Simulation summary

interstitial Cl in a non-crystalline In-Ga-Zn mixed oxide (In:Ga:Zn = 2:1:2 by moles of metal) was studied in DD-PBE0 (remark: a learned potential made the glass; not checked against measurements; a lower hop is often missed; one hop doesn't show how mobile it is), where its standard deviation over sites of the lowest single-hop barrier (charge -1, Cl moves to another place) equals 0.38 eV.

Within r2SCAN ΔSCF on r2SCAN+rVV10 geometries, a surface Hf atom (bonded to 3 O and 3 F, and to C of the adsorbate; 2.7 Å below the adsorbate-free surface's top heavy atom) beside intact adsorbed CO on amorphous HfO$_{2}$ surface with F at an areal density of 6.7 atoms/nm² (θ = 0.84 nm⁻²) (remark: its lab check passed, but had no case like this; one small patch, and a learned potential made the glass; the surface is metastable, as it has a lower form; its calibration, in a metal, may not carry over; less sure for a transition metal in a compound) is found to have a core-level Hf 4f7/2 binding energy (from the vacuum level of the adsorbate-free surface, calibrated to one measured line) of 22.68 eV.

Within r2SCAN + Kubo-Greenwood on PBEsol geometries, randomly placed Cl atoms on Ir sites in Ir (Fm-3m) (2.9 per 100 lattice sites, atoms at rest, averaged over directions) is found to have a residual resistivity of 14.7 μΩ cm and a residual resistivity per defect concentration of 5.1 μΩ cm per % of sites.

The adsorbed product of the step OH* + H2O2 → OOH* + H2O on rutile SnO$_{2}$(110) hydroxylated to 4.7 terminal OH and 4.7 bridging OH per nm² (θ = 0.78 nm⁻²) was studied in r2SCAN on r2SCAN+rVV10 geometries (remark: the product may have lower forms), where its shift of the vacuum level by the adsorbate (relative to the adsorbate-free surface) equals 0.16 eV.

Within HISS, a C dangling bond (backed by three C) with added H near the interface of SiO2 on diamond(111) (0.9 Å into the diamond from interface 2) (remark: one site in one model; a lower structure may be missing; not checked against measurements) is found to have a passivation reaction energy (negative if exothermic) exchanging atoms with H2 molecules (Fermi level at mid-gap of diamond) of -2.29 eV.

H in an interstitial position paired with a N-for-O substitution in alpha-quartz silicon(IV) oxide (P3$_{2}$21) (net spin moment: 1 μB for charge -1, 0 μB for charge -2, metastable defect configuration for charge -2) was studied in hybrid DFT (HSE06) (remark: one charge is never the lowest (negative U); the pair isn't bound at some charges; from an extrapolated curve; such values missed their lab check), where its relaxation energy (charge -2, from the geometry of charge -1) equals 3.76 eV.

Within ωB97M-V//ωB97X-D3(BJ), the gas-phase ion-pair formation e⁻ + SbCl2(NEtMe) → SbCl2⁻ + NEtMe⁺ (rearranged) + e⁻ (remark: not checked against measurements; a ground state's spin is unsure) is found to have a thermochemical threshold energy at 0 K of 5.66 eV.

An ordered monolayer of the silanetriol C11H24O3Si (O-H* + R-Si(OH)3 → O-Si(OH)2R* + H2O, R = undec-10-enyl) on 4H-polytype SiC(0001) with every topmost Si atom bearing one OH (grafting density 4.88 molecules/nm², 2 per simulation cell) was studied in rev-vdW-DF2 (remark: this kind of calculation missed its lab check; on the hexagonally stacked one of this polytype's two terraces; the silanes aren't cross-linked), where its monolayer thickness (from the uncoated surface's top atom to the molecules', not counting H) equals 14.5 Å.